First-principles data

formula; space group; system; functional; remark; result
amorphous Al2O3 with 7.2 OH/nm²; -; "WCl5 adsorbed on a full inhibitor layer of acetic acid (bound by AcOH + OH* → C2H3O2* + H2O; 5.4 per nm²), less one molecule per cell,, 1.11 nm² supercell, gas pressure 10 Pa"; transition-state theory on optB88-vdW//r2SCAN+rVV10; "not checked against measurements; one patch of a glass that a learned potential made; the reference layer relaxed to a lower form; the slab has a lower form; with estimated vibrations"; log10 of the equilibrium fractional coverage by the intact molecule, ignoring reactions (400 °C) -2.6
Lu,Nb:HfO2, orthorhombic Pbcn, 6.25% Lu + 6.25% Nb on cation sites; -; no applied stress, one SQS realization with cell contents Hf28Lu2Nb2O64; DFT-PBEsol; not checked against measurements; calculated band gap (counting any defect levels) 3.60 eV
Cu2O; Pn-3m; interstitial B; DD-RSH-CAM; this charge state isn't settled; "distance from the B atom to its nearest neighbour, O (charge +1) 1.25 Å; distance from the B atom to its nearest neighbour, O (charge 0) 1.29 Å; distance from the B atom to its nearest neighbour, O (charge -1) 1.35 Å"
B2 RuAl; Pm-3m, No. 221; Au substitutional on Al; DFT-PBEsol; not checked against measurements; "change in formation energy at a hydrostatic volume change of -1.5% 100 meV; change in formation energy at a hydrostatic volume change of +1.5% -93 meV; change in formation energy at -2% biaxial strain in the (001) plane 130 meV; change in formation energy at +2% biaxial strain in the (001) plane -136 meV; change in formation energy at -1% strain under uniaxial stress along [100] 22 meV; change in formation energy at +1% strain under uniaxial stress along [100] -24 meV"
interstitial fluorine in amorphous indium zinc oxide (In:Zn = 2:1); -; q = -1, fluoride, d(F–Zn) = 2.04 Å, d(F–In) = 2.21 Å, 2.54 Å; DFT-r2SCAN; a learned potential made the glass; "highest harmonic wavenumber of the defect's atoms, with the host held 404 cm-1; Bader charge of that F -0.82 e"
gas-phase dissociative electron attachment e⁻ + Hguan → (CH3)2NC(NH)NCH(CH3)2⁻ + iPr; -; parent molecule: N,N'-diisopropyl-N'',N''-dimethylguanidine; PBE0-D3(BJ)//ωB97X-D3(BJ); not checked against measurements; thermochemical threshold energy at 0 K 1.19 eV
NiPd2Te2; Ibam, No. 72; geometry optimized at the r²SCAN level, axis convention c < a < b; PBEsol + Boltzmann transport with a constant mean free path; "the same calculation in r2SCAN missed its lab check; the mean Hall coefficient's sign depends on the scattering that is assumed"; "ordinary weak-field Hall coefficient at 295 K (negative if electron-like) (field along a) 3.40 ×10⁻¹⁰ m³/C; ordinary weak-field Hall coefficient at 295 K (negative if electron-like) (field along b) -2.96 ×10⁻¹⁰ m³/C; ordinary weak-field Hall coefficient at 295 K (negative if electron-like) (field along c) -2.17 ×10⁻¹⁰ m³/C; ordinary weak-field Hall coefficient at 295 K (negative if electron-like) (averaged over directions) -0.577 ×10⁻¹⁰ m³/C"
interstitial K impurity in hydrogenated silicon nitride dielectric (amorphous SiN:H, [H] = 20 at.%); -; charge state +1, averaged over cells; DD-PBE0 on r2SCAN geometries; "not checked against measurements; the glass is a bond-switching model; the guest binds to a flaw of the glass in some cells"; barrier to migrate 10 Å from its lowest site 1.92 eV